{"formula": "Ge4SeS3", "sg": "P-1", "case": "interstitial Mo, an ordered alloy", "xc": "HSE", "remark": "a lower state may be missing; a charge may not be stable; a further charge may be stable; this method missed its lab check", "most positive stable charge state [e]": 4, "minimum stable charge state [e]": -4}
{"formula": "bare Ti(0001)", "case": "ordered monolayer of the thiol C10H5F17S (R-SH → RS* + ½ H2, R = 1H,1H,2H,2H-perfluorodecyl), 2.69 molecules per nm², 1 per cell", "xc": "BEEF-vdW on rev-vdW-DF2 geometries", "remark": "not checked against measurements; r2SCAN+rVV10's magnetism here may be an artefact", "work function of the surface without the monolayer [eV]": 4.53}
{"formula": "pre-reaction complex of the gas-phase ligand exchange Ni(CH₃)Cl + Al(CH₃)₃ → Ni(CH₃)₂ + Al(CH₃)₂Cl", "case": "triplet", "xc": "ωB97X-D3(BJ)", "ΔS(298 K, 1 bar) relative to separated reactants [J/(mol K)]": -192.3, "Ni–Al distance for the extra bond between the two reactants [angstrom]": 2.23, "MBO of the extra Ni–Al bond between the two reactants": 0.39, "Ni–C distance for the extra bond between the two reactants [angstrom]": 2.25, "MBO of the extra Ni–C bond between the two reactants": 0.46, "C–Al distance for the extra bond between the two reactants [angstrom]": 2.07}
{"formula": "H₃PO₄-assisted hydrolysis of the Si–O bond in SiF₃-OH in water", "case": "3 further explicit waters, etchant at 1 mol/L, associative path", "xc": "ωB97M-V/C-PCM//B3LYP-D4", "remark": "this method missed its lab check", "maximum Gibbs energy rise from the reactants or any minimum to a later transition state at 25 °C [kJ/mol]": 50.1, "log₁₀(k_TST/s⁻¹) per bond (25 °C, [etchant] = 1 M)": 4.0}
{"formula": "the reaction CH3CH2OH* → CH3CHOH* + H* on Ir(111) precovered with 2.5 Me-amd per nm²", "case": "1.61 nm² cell, Me-amd: N,N'-dimethylacetamidinate", "xc": "optB88-vdW//rev-vdW-DF2", "remark": "the same calculation in rev-vdW-DF2 missed its lab check on clean surfaces' barriers", "activation energy from the adsorbed reactant [eV]": 0.96, "reverse activation energy relative to the separately adsorbed products [eV]": 0.89}
{"formula": "the aqueous cleavage of the Si-N bond of Si(NH2)F2-N(SiH3)2 (a cluster model of silicon nitride) by HF with HCl", "case": "3 further explicit waters, etchant at 1 mol/L, its parts already together, associative path", "xc": "LC-ωPBE-D3(BJ)/SMD//B3LYP-D4", "remark": "this method missed its lab check; a structure keeps a stray imaginary mode", "G(TS5, Si–N cleavage) − G(separated reactants) at 25 °C [kJ/mol]": -51.9}
{"formula": "Ti_Si at the (211) twin boundary in C11b MoSi₂", "case": "substituting for Si 1.2 Å from the boundary plane, one solute atom per 0.85 nm²", "xc": "r²SCAN", "remark": "not checked against measurements", "impurity segregation energy with respect to a substitutional lattice site in bulk MoSi₂ (negative if bound) [eV]": -0.74}
{"formula": "α-cristobalite SiO2(101) with 4.9 F per nm²", "case": "surface F atom (bonded to Zr of the adsorbate; 0.4 Å above the adsorbate-free surface's top heavy atom) beside reacted Zr(NMe2)4 (split into C6H18FN3Zr (with F from the slab, on O and Si) and C2H6N (on Si)), coverage 0.61 per nm²", "xc": "HSE06 ΔSCF on r2SCAN+rVV10 geometries", "remark": "its lab check passed, but had no case like this; other products may be lower", "E_B(F 1s) (adsorbate-free surface E_vac = 0, calibrated to one experimental line) [eV]": 690.63}
{"formula": "amorphous multicomponent oxide with In, Ga and Zn cations in a mole ratio of 1:1:2", "case": "O atom (bonded to 2 In and 2 Zn; 3.24 Å from the defect) at an O vacancy (charge +2; the missing O was bonded to 2 In and 2 Zn; nearest metals Zn at 2.3 Å, In at 2.3 Å, In at 2.4 Å, Zn at 2.9 Å and Zn at 3.2 Å)", "xc": "HSE06 on r2SCAN geometries", "remark": "such values missed their lab check; a learned potential made the glass; includes a lasting rearrangement of the glass; the sign means little, as η is near 1", "¹⁷O quadrupole coupling C_Q (eQV_zz/h) [MHz]": 2.25}
{"formula": "HfZrO4", "sg": "Pc", "case": "Ta on Hf's site next to Y on Hf's site, polar orthorhombic phase, Hf and Zr in alternate (001) planes, charge +1, spin 1/2, about C1 symmetry, nucleus: Zr with 7 O at 2.04 to 2.26 Å, 3.13 Å from the atom with the most spin", "xc": "DD-PBE0 on HSE06 geometries", "remark": "a lower, rearranged state exists; the isotropic part is numerically unsure by about 3 MHz; the isotropic part lacks core polarization", "⁹¹Zr isotropic hyperfine coupling constant [MHz]": 4.41}
{"formula": "an O vacancy holding one H in amorphous Ga-Sn-Zn oxide (Ga:Sn:Zn = 1:2:4)", "case": "mean over sites", "xc": "DD-PBE0", "remark": "a learned potential made the glass; not checked against measurements", "minimum barrier for a single hop converting M–H to hydroxyl, q = +1 [eV]": 1.44, "minimum one-step diffusion barrier for H hopping between metal neighbors in the +1 charge state [eV]": 1.56}
{"formula": "wurtzite AlN", "sg": "P6₃mc, No. 186", "case": "Sb on the N site, net spin 0 μB at charge 0 and 1 μB at charge -1", "xc": "DD-r2SCAN", "remark": "from an extrapolated curve; such values missed their lab check", "lattice relaxation energy in charge state -1, starting from the relaxed structure of charge state 0 [eV]": 1.26, "S_HR in charge state -1, from the geometry of charge state 0": 25}
{"formula": "3C-SiC", "sg": "F-43m", "case": "Ni on Si's site, 3C polytype, charge -1, spin 3/2, about Td symmetry, nucleus: Si with 4 C at 1.85 to 1.90 Å, 3.07 Å from the atom with the most spin, mean of 12 alike", "xc": "DD-PBE0 on HSE06 geometries", "remark": "the isotropic part lacks core polarization", "isotropic ²⁹Si hyperfine parameter A_iso [MHz]": -0.53, "b(²⁹Si) (A∥ = a + 2b) [MHz]": -0.41}
{"formula": "TiSi2", "sg": "Fddd", "case": "dissolved Bi, rich limits set by the pure elements or spontaneous vacancies, ignoring other compounds", "xc": "RPBE on r2SCAN geometries", "remark": "the same calculation in r2SCAN missed its lab check", "equilibrium E_a for Si-vacancy-assisted diffusion from the ground-state site, Ti-rich [eV]": 1.98, "activation energy for Si-vacancy-mediated diffusion at equilibrium under Si-rich conditions, referenced to the most stable site [eV]": 2.75}
{"formula": "single Ge impurity in hydrogenated a-SiC with 42% H", "case": "charge 0, mean over cells' lowest sites", "xc": "PBEsol on r2SCAN geometries", "remark": "not checked against measurements; the glass is a bond-switching model", "heat of solution relative to bulk Ge [eV]": 0.92, "solution energy referenced to the isolated Ge atom [eV]": -3.23}
{"formula": "HfN", "sg": "Fm3̄m, No. 225", "case": "isolated [111] nanowire with a diameter of 0.61 nm, made, 20 atoms per repeat, as Hf10N10", "xc": "RPBE on rescaled r2SCAN geometries", "remark": "this method missed its lab check on elements' work functions; partly reconstructed from the ideal cut; counted from a Fermi level inside its gap", "work function Φ [eV]": 3.02}